Na2MnNp2S6 (space group C2/m) by r2SCAN -> minimum Mn–S interatomic distance 2.57 Å, minimum Np–S interatomic distance 2.69 Å, minimum Na–S interatomic distance 2.89 Å
Pd4Ag (space group Immm) by r2SCAN -> shortest Pd–Pd bond length 2.75 Å, shortest Ag–Ag bond length 2.79 Å
Zr3NbRu2 (space group P4/mmm) by r2SCAN -> minimum Zr–Ru interatomic distance 2.82 Å, minimum Zr–Nb interatomic distance 2.99 Å
Y2SiI2 (space group P-3m1) by r2SCAN+rVV10 -> minimum Y–Si interatomic distance 2.88 Å, minimum Y–I interatomic distance 3.15 Å
Y7Co6Al7 (space group P4/mbm) by r2SCAN -> shortest Co–Co bond length 2.28 Å, minimum Co–Al interatomic distance 2.49 Å, minimum Y–Co interatomic distance 2.63 Å, minimum Y–Al interatomic distance 2.96 Å
BaPt2S4 (space group P21/m) by r2SCAN -> shortest S–S bond length 2.09 Å, minimum Pt–S interatomic distance 2.33 Å, minimum Ba–S interatomic distance 3.18 Å
BaCu3Se3 (space group Pm-3n) by r2SCAN -> minimum Cu–Se interatomic distance 2.40 Å, minimum Ba–Cu interatomic distance 3.79 Å
Pr3SiN3Se2 (space group R-3) by r2SCAN -> minimum Si–N interatomic distance 1.72 Å, minimum Pr–N interatomic distance 2.32 Å, minimum Pr–Se interatomic distance 2.99 Å
Ba2CaPt4Ga3 (space group P-4m2) by r2SCAN -> minimum Pt–Ga interatomic distance 2.55 Å, minimum Ca–Pt interatomic distance 2.81 Å, minimum Ba–Pt interatomic distance 3.41 Å
Sr2NiRhO6 (space group Fm-3m) by r2SCAN+U -> minimum Rh–O interatomic distance 1.92 Å, minimum Ni–O interatomic distance 2.00 Å, minimum Sr–O interatomic distance 2.77 Å
K4LaTb3Se8 (space group R-3m) by r2SCAN+rVV10 -> minimum Tb–Se interatomic distance 2.89 Å, minimum La–Se interatomic distance 2.99 Å, minimum K–Se interatomic distance 3.23 Å
Ba3CoN2F (space group P4/mmm) by r2SCAN -> minimum Co–N interatomic distance 1.80 Å, minimum Ba–N interatomic distance 2.70 Å, minimum Ba–F interatomic distance 2.78 Å
ZnAl2Te4 (space group P-42m) by r2SCAN+rVV10 -> minimum Al–Te interatomic distance 2.64 Å, minimum Zn–Te interatomic distance 2.65 Å
AgCoPtO4 (space group Imma) by r2SCAN+U -> minimum Co–O interatomic distance 1.92 Å, minimum Pt–O interatomic distance 2.04 Å, minimum Ag–O interatomic distance 2.17 Å
Hf4Zr4In3 (space group Immm) by r2SCAN -> shortest Hf–Hf bond length 3.02 Å, minimum Hf–In interatomic distance 3.09 Å, minimum Zr–In interatomic distance 3.12 Å
Tl3CaPu2Te6 (space group C2/m) by r2SCAN+rVV10 -> minimum Pu–Te interatomic distance 3.09 Å, minimum Ca–Te interatomic distance 3.18 Å, minimum Tl–Te interatomic distance 3.40 Å
Na2CdO2 (space group P21/c) by r2SCAN -> minimum Cd–O interatomic distance 2.12 Å, minimum Na–O interatomic distance 2.27 Å
L12 Pt3Zn by r2SCAN -> shortest Pt–Pt bond length 2.75 Å, minimum Pt–Zn interatomic distance 2.75 Å
Tl3Pb2NpTe6 (space group C2/m) by r2SCAN+rVV10 -> minimum Np–Te interatomic distance 3.05 Å, minimum Pb–Te interatomic distance 3.23 Å, minimum Tl–Te interatomic distance 3.32 Å
Nb2MnB2 (space group P4/mbm) by r2SCAN -> shortest B–B bond length 1.83 Å, minimum Mn–B interatomic distance 2.40 Å, minimum Nb–B interatomic distance 2.41 Å
Ni3Ga2Te2 (space group R-3m) by r2SCAN -> minimum Ni–Ga interatomic distance 2.46 Å, shortest Ni–Ni bond length 2.46 Å, minimum Ni–Te interatomic distance 2.50 Å, minimum Ga–Te interatomic distance 3.14 Å
Y4InAl3 (space group P4/mmm) by r2SCAN -> minimum Y–Al interatomic distance 3.12 Å, minimum Y–In interatomic distance 3.24 Å
RaSr4Ti5O15 (space group P4/mmm) by r2SCAN -> minimum Ti–O interatomic distance 1.93 Å, minimum Sr–O interatomic distance 2.73 Å, minimum Ra–O interatomic distance 2.78 Å
Na2AgOsCl8 (space group P2/m) by r2SCAN+rVV10 -> minimum Os–Cl interatomic distance 2.31 Å, minimum Ag–Cl interatomic distance 2.39 Å, minimum Na–Cl interatomic distance 2.64 Å
La2Ag6Ga3 (space group P-62m) by r2SCAN -> minimum Ag–Ga interatomic distance 2.60 Å, minimum La–Ag interatomic distance 3.25 Å
CoRhPt2 (space group P4/mmm) by r2SCAN -> minimum Co–Rh interatomic distance 2.70 Å, shortest Pt–Pt bond length 2.70 Å
La8Au2In (space group C2/m) by r2SCAN -> minimum La–Au interatomic distance 3.02 Å, minimum La–In interatomic distance 3.48 Å
Mg30ZnCoO32 (space group P4/mmm) by r2SCAN+U -> minimum Mg–O interatomic distance 2.08 Å, minimum Co–O interatomic distance 2.13 Å, minimum Zn–O interatomic distance 2.13 Å
BiXeF9 (space group P-1) by r2SCAN+rVV10 -> minimum Xe–F interatomic distance 1.88 Å, minimum Bi–F interatomic distance 1.98 Å
MgGeP (space group R-3m) by r2SCAN -> minimum Ge–P interatomic distance 2.33 Å, minimum Mg–P interatomic distance 2.50 Å
Sc4C2Se (space group Cmcm) by r2SCAN -> minimum Sc–C interatomic distance 2.27 Å, minimum Sc–Se interatomic distance 2.69 Å
Fe2AuO (space group Ima2) by r2SCAN -> minimum Fe–O interatomic distance 2.00 Å, minimum Fe–Au interatomic distance 2.66 Å